We ran PBE on a neutral Hf vacancy defect in BaPbHf2O6 (space group Pmm2) (30-atom cell) and found that its mean outward displacement of first-shell atoms from the defect site is 0.123 angstrom and its maximum host-atom displacement Δr_max is 0.984 angstrom.

We ran r²SCAN on neutral As on the Sb site in Ga6P3Sb2As (space group P1) (48-atom cell) and found that its mean outward displacement of first-shell atoms from the defect site is -0.131 angstrom and its maximum host-atom displacement Δr_max is 0.138 angstrom.

When a neutral C vacancy (next to 3 Si and 1 Sn) in Sn2Si3C4Ge (space group P3m1) (40-atom cell) is calculated with PBE, the mean outward displacement of first-shell atoms from the defect site is -0.058 angstrom and the maximum host-atom displacement Δr_max is 0.410 angstrom.

When a neutral N vacancy defect (site 4 of 6) in In2GaN3 (space group Pm) (24-atom cell) is calculated with PBEsol, the mean outward displacement of first-shell atoms from the defect site is -0.013 angstrom and the maximum host-atom displacement Δr_max is 0.208 angstrom.